Computed values

Q: What does AM05 give for IrAlO₄ in Pmmn (remark: doubtful: it includes the strain energy of another functional's geometry)?
A: The total energy with respect to the I41md-ordered phase is 2.974 meV per atom.

Task: estimate the DFT-r2SCAN result for TiVO4 in P-421m (remark: doubtful: it includes the strain energy of another functional's geometry).
Answer: total energy with respect to the I41md-ordered phase 5.477 meV per atom